First-principles data

Compound; Space group; Case; Functional; Remark; Result
SnSe2; -; freestanding sheet, biaxial strain ε∥ = +1%; SevenNet-0 (machine-learned potential); -; "E(ε) − E(0) 1.446 meV per atom; mean in-plane stress (σxx + σyy)/2 (negative in compression) 0.522 N/m"
Sr2AlBiO6; Fm-3m; pressure: 3 GPa; DFT-PBE; -; calculated bandgap energy 0.60 eV
TaVSe5; Pm; -; PBE+D3(BJ); doubtful: the gap is so narrow that the bands may be inverted; hole conductivity effective mass (directional harmonic mean) 1.402 m_0
TiTaCu6; Pmm2; -; DFT-r2SCAN; -; "lattice parameter along the a axis 4.284 angstrom; lattice constant b 5.502 angstrom; c 4.364 angstrom; volumetric mass density 9.849 g/cm^3; mean nearest-neighbour distance 2.524 angstrom"